Simulation summary

When SrTiF₆ [R-3m, No. 166] is calculated with PET-MAD-S 1.6+D3(BJ) (machine-learned potential), the bulk modulus is 69 GPa. We ran PBEsol on PdPtF₈ [Imm2, No. 44] (remark: doubtful) and found that its static dielectric constant is 7.2.